First-principles data

Q: What does HISS give for YZrTiNi9 in R3m (-1% (0001) biaxial strain)?
A: The calculated E_g is 0.00 eV.

Q: What does r²SCAN give for Ba2IrNiZn6 in R-3m (-1% uniaxial strain along [1-100])?
A: The calculated E_g is 0.00 eV.

Q: What does HISS give for zinc telluride (ZnTe) (+1.2% shear, axes [110] and [001])?
A: The calculated E_g is 2.61 eV.
As measured, unstrained ZnTe (zinc blende, F-43m) has a band gap of 2.25 eV.

Q: What does mBJ give for Al2Ti2O7 in C2/m?
A: The calculated E_g is 3.99 eV.

Q: What does PBEsol+SOC give for FeIr3 in P63/mmc (in the WIr3 lattice)?
A: The calculated E_g is 0.00 eV.

Task: estimate the r²SCAN result for SrLaZn2Si2 in P-3m1.
Answer: calculated E_g 0.00 eV

Q: What does WC give for WMo3 in P2/m (+0.75% uniaxial strain along [001])?
A: The calculated E_g is 0.00 eV.

Task: estimate the LAK result for TiTaRe4 in F-43m (on the lattice of TiTaCr4).
Answer: calculated E_g 0.00 eV

Task: estimate the SCAN result for SnPb3O6 in R3.
Answer: calculated E_g 2.13 eV

Task: estimate the LDA result for Ag2I4BrCl in Pm.
Answer: calculated E_g 1.09 eV

Q: What does MS1 give for Ti2V2Si2C in Cm?
A: The calculated E_g is 0.00 eV.

Q: What does r²SCAN give for LaFeSi3 in I4mm (-4.5% uniaxial strain parallel to [110])?
A: The calculated E_g is 0.00 eV.